First-principles data

Compound & Symmetry & System & Functional & Remark & E$_{surf}$ [J m⁻²] \\
\hline
Sc4ZnC2Bi & P-6m2 & (11-20) surface, 5.0 Å film & HSE06 & doubtful: it includes the strain energy of another functional's geometry & 1.47 \\